| formula | system | theory | remark | result |
|---|---|---|---|---|
| the reaction cyclo[C(C(CH)(CH3))CHCHC(CH2)CHCH]* → cyclo[C(C(C)(CH3))CHCHC(CH2)CHCH]* + H* on Ru(10-11) | - | RPBE//rev-vdW-DF2 | - | E_TS − E_IS, with the adsorbed reactant as initial state 0.49 eV |
| cleavage of hydrogen from surface-bound CH₃C(CH₂)CH₃, with CH₃C(CH₂)CH₂ and H both staying adsorbed, on tetragonal WSi₂(112) terminated by silicon | - | optB88-vdW//rev-vdW-DF2 | the same calculation in rev-vdW-DF2 missed its lab check | E_TS − E_IS, with the adsorbed reactant as initial state 0.66 eV; E_TS − E(gas-phase reactant) -0.60 eV |
| surface reaction CHNH_ads → CH_ads + NH_ads at the Co/Si-terminated (100) surface of CoSi | - | RPBE//rev-vdW-DF2 | - | E_TS − E_IS, with the adsorbed reactant as initial state 1.41 eV |
| the reaction Mo((CH3)3CN)2Cl2* → Mo(CH3C(CH2)(CH3)N)((CH3)3CN)Cl2* + H* on Mo(110) precovered with 6.8 N per nm² | 1.75 nm² cell | optB88-vdW//rev-vdW-DF2 | the same calculation in rev-vdW-DF2 missed its lab check on clean surfaces' barriers; the surface itself rearranges; the layer rearranges into a higher form than its reference, and a lower one may exist; it may split as it lands | E_TS − E_IS, with the adsorbed reactant as initial state 1.12 eV |
| bond scission in adsorbed SiH₂SiH₂ to give 2 SiH₂* on the Ni/Si-terminated surface of NiSi(111) | - | rev-vdW-DF2 | this method missed its lab check | E_TS − E_IS, with the adsorbed reactant as initial state 0.21 eV |
| the reaction Sc(C2H5)I2* → ScI2* + C2H5* on Al/Sc-terminated Al3Sc(111) | - | optB88-vdW//rev-vdW-DF2 | the same calculation in rev-vdW-DF2 missed its lab check | E_TS − E_IS, with the adsorbed reactant as initial state 0.60 eV |
| reaction Ir(hfac)(CO)* → Ir(hfac)* + CO* on Ir(211) | hfac: hexafluoroacetylacetonate | optB88-vdW//rev-vdW-DF2 | the same calculation in rev-vdW-DF2 missed its lab check | E_TS − E_IS, with the adsorbed reactant as initial state 0.19 eV |
| reaction cyclo[C(CH2CH3)(Si)CHCHCHCH]* → (EtCp)* + Si* on Si-terminated CoSi2(111) | - | rev-vdW-DF2 | this method missed its lab check | E_TS − E_IS, with the adsorbed reactant as initial state 0.74 eV |
| elementary step CH₃CH₂OH* → CH₃CH₂O* + H* on CO-covered Rh(111) with 9.9 preadsorbed CO per nm² | lateral cell area: 1.01 nm² | r2SCAN+rVV10//rev-vdW-DF2 | the same calculation in rev-vdW-DF2 missed its lab check on clean surfaces' barriers; the slab's lower magnetic state isn't used | E_TS − E_IS, with the adsorbed reactant as initial state 1.44 eV; reverse activation energy relative to the separately adsorbed products 1.07 eV; E_TS − E(gas-phase reactant) 0.41 eV; ΔΔE_TS (covered − clean, each vs. gas phase) 0.52 eV |
| dissociation of adsorbed SiBrCH₃ into adsorbed CH₃ and SiBr on the Si-terminated (112) surface of tetragonal MoSi₂ | - | optB88-vdW//rev-vdW-DF2 | the same calculation in rev-vdW-DF2 missed its lab check; the surface itself rearranges | E_TS − E_IS, with the adsorbed reactant as initial state 1.31 eV |
| ligand dissociation step CpAl(CH₃CH(CH₂)CH₃) → Al(CH₃CH(CH₂)CH₃) + Cp on CoAl(110) (Al/Co-terminated, all species adsorbed) | - | r2SCAN+rVV10//rev-vdW-DF2 | the same calculation in rev-vdW-DF2 missed its lab check; the program warned about an electronic state; the slab's lower magnetic state isn't used | E_TS − E_IS, with the adsorbed reactant as initial state 0.53 eV |
| Al(CH₂CHCH₂)Cl₂(ads) → Al(CH₂CHCH₂)Cl(ads) + Cl(ads) on NiAl(110) with mixed Al/Ni termination | - | RPBE//rev-vdW-DF2 | the top lies below the separated reactants or products | E_TS − E_IS, with the adsorbed reactant as initial state 0.31 eV; E_TS − E(gas-phase reactant) -0.31 eV |